First-principles data

H₂S(ads) on clean Cu(100), coverage 0.99 per nm², intact | r2SCAN+rVV10 (remark: this method missed its lab check) | adsorbate binding energy E_b (more negative = stronger binding) -0.67 eV
non-crystalline Ga-Zn oxide of metal composition Ga:Zn = 1:5, O atom (bonded to 1 Ga and 2 Zn; 3.48 Å from the defect) at an O vacancy (charge +2; the missing O was bonded to 1 Ga and 2 Zn; nearest metals Zn at 2.0 Å, Ga at 2.0 Å, Zn at 2.5 Å, Zn at 3.2 Å and Ga at 3.2 Å) | DFT-r2SCAN (remark: not checked against measurements; a learned potential made the glass; without the cell's charged background, about 0.2 eV higher per unit of positive charge; with the core hole its sign may differ) | O 1s binding energy shift in the initial-state approximation, relative to the O mean in the pristine film 0.41 eV | initial-state O 1s core-level binding energy shift relative to the same atom in the defect-free structure 0.56 eV
gas-phase conversion of TaF₅ to Ta(NH₂NH)F₄ via protonolysis by N₂H₄ with release of HF | transition-state theory with Eckart tunneling on r2SCAN-D4//ωB97X-D3(BJ) (remark: the same calculation in ωB97M-V missed its lab check on rates; the pair may be trapped as a complex) | log₁₀ of the rate coefficient in cm³ molecule⁻¹ s⁻¹ at 100 °C in the high-pressure limit -15.6 | log₁₀ of the rate coefficient in cm³ molecule⁻¹ s⁻¹ at 200 °C in the high-pressure limit -15.2 | log₁₀ of the rate coefficient in cm³ molecule⁻¹ s⁻¹ at 300 °C in the high-pressure limit -15.0 | log₁₀ of the rate coefficient in cm³ molecule⁻¹ s⁻¹ at 400 °C in the high-pressure limit -14.8
the transition state of the gas-phase abstraction Co(tmeda)Cl2 + SiH3 → Co(tmeda)Cl + SiH3Cl, triplet path; tmeda: tetramethylethylenediamine | ωB97X-D3(BJ) | magnitude of the imaginary wavenumber 170 cm⁻¹ | d(Co–Si) of the additional bond between the reactants 2.44 angstrom | Co–Si Mayer BO (additional inter-reactant bond) 0.53 | Hirshfeld charge of the first reactant fragment -0.01 e | fragment spin population of reactant 1 2.09
dissociation of adsorbed CH₂CHCHCH into CHCHCHCH* and H* on Al-terminated θ-CuAl₂(001) | harmonic transition-state theory on optB88-vdW//rev-vdW-DF2 (remark: the same calculation in rev-vdW-DF2 missed its lab check on barriers) | log10 of the forward rate coefficient in s⁻¹ at 200 °C 0.8 | log10 of the forward rate coefficient in s⁻¹ at 300 °C 3.0 | log10 of the forward rate coefficient in s⁻¹ at 400 °C 4.5 | log10 of the site-normalized backward rate constant in s⁻¹ at unit coverages, 300 °C 6.9
Au (space group Fm-3m), slip by 1/2[1-10] on (111) | DFT-r2SCAN (remark: not checked against measurements) | γ_us (normal relaxation only) 223 mJ/m² | normalised shear displacement at the peak of the γ-line, out-of-plane relaxation only 0.5 | theoretical shear strength from the maximum slope of the γ-surface slip path, with relaxation only perpendicular to the slip plane 2.55 GPa
a free-standing (100) film of 6 cation layers cut from monoclinic (P21/c) ZrO2, with 1 H2O taken up on each face per 28 Å² cell | r2SCAN+rVV10 (remark: not checked against measurements) | mean bond length of surface oxygen with 2 cation neighbours 1.98 angstrom | average Bader charge of 2-fold coordinated surface O -1.22 e | mean bond length of surface oxygen with 4 cation neighbours 2.23 angstrom | average Bader charge of 4-fold coordinated surface O -1.37 e | average bond length of surface OH bonded to 1 metal atom 2.05 angstrom | mean Bader charge of surface μ_1-OH -0.66 e
MoCp(CO)2(NO) adsorbed on Mo(110) precovered with 11.4 H per nm², 1.75 nm² cell | r2SCAN+rVV10//rev-vdW-DF2 (remark: the same calculation in rev-vdW-DF2 missed its lab check on clean surfaces; an adsorbed state may be short-lived; it may split as it lands) | change in adsorbate binding energy from the clean surface (positive = weakened, negative = strengthened) 0.77 eV
gas-phase dissociative ionization e⁻ + CF2=CFCH=CH2 → CF2CFCHCH⁺ (rearranged) + H + 2 e⁻, parent molecule: 1,1,2-trifluoro-1,3-butadiene | CCSD(T)//ωB97X-D3(BJ) | thermochemical threshold E_th(0 K) 12.12 eV
pair of neutral Kr and Te atoms in vacuum, lowest electronic state found, head-on collision, by centre-of-mass energy | scalar-relativistic ωB97M-V (remark: not checked against measurements) | closest-approach distance at 1 eV 2.623 angstrom | closest-approach distance at 3 eV 2.164 angstrom | closest-approach distance at 10 eV 1.838 angstrom | closest-approach distance at 30 eV 1.549 angstrom | closest-approach distance at 100 eV 1.224 angstrom | closest-approach distance at 300 eV 0.943 angstrom
reaction RhCl(CO)2(g) → Rh(s) + 1/2 Cl2(g) + 2 CO(g) | optB88-vdW//rev-vdW-DF2 (remark: this method missed its lab check, putting depositions too far uphill) | reaction energy from total electronic energies 1.31 eV | ΔG at 200 °C with each gas at 1 bar 0.38 eV | ΔG at 300 °C with each gas at 1 bar 0.20 eV | ΔG at 400 °C with each gas at 1 bar 0.03 eV
an isolated pair of neutral F and Ba atoms, lowest electronic state found, classical scattering by the repulsive part of the potential, F striking Ba at rest, by laboratory energy | scalar-relativistic r2SCAN (remark: not checked against measurements) | S_n at 114 eV 78.0 eV Å² | S_n at 342 eV 147 eV Å² | S_n at 1138 eV 244 eV Å² | S_n at 3415 eV 339 eV Å²
clean (111) surface of iridium, (dimethylamino)trimethylsilane adsorbed, 1.02 nm² cell | transition-state theory on optB88-vdW//r2SCAN+rVV10 (remark: not checked against measurements) | E_a(molecular desorption, 250 °C) in the Arrhenius rate law 1.10 eV | base-10 logarithm of the rate constant for desorption of the intact molecule in s⁻¹ at 150 °C 5.7 | base-10 logarithm of the rate constant for desorption of the intact molecule in s⁻¹ at 250 °C 8.2 | base-10 logarithm of the rate constant for desorption of the intact molecule in s⁻¹ at 350 °C 9.9 | base-10 logarithm of the rate constant for desorption of the intact molecule in s⁻¹ at 450 °C 11.1
gaseous Au(CNMe), name: (methyl isocyanide)gold | ωB97X-D3(BJ) | Au–C distance (center to ligand) 2.054 angstrom
electron-attachment-induced cleavage of vapor-phase SbOBr into neutral SbO and the atomic bromine anion | r2SCAN-D4//ωB97X-D3(BJ) (remark: not checked against measurements) | thermochemical threshold E_th(0 K) -0.35 eV
amorphous InGaZnO_x (In/Ga/Zn molar ratio 1/1/4), Zn atom (bonded to 3 O and 1 H; to 4 O without the defect; 1.77 Å from the defect) at an O vacancy holding one H (charge +1; as H on metal; the missing O was bonded to 1 In, 1 Ga and 2 Zn; nearest metals Ga at 1.9 Å, Zn at 2.0 Å, In at 2.5 Å, Zn at 2.6 Å and Zn at 3.3 Å) | HSE06 on r2SCAN geometries (remark: such values missed their lab check; a learned potential made the glass) | zinc-67 quadrupolar coupling C_Q 19.6 MHz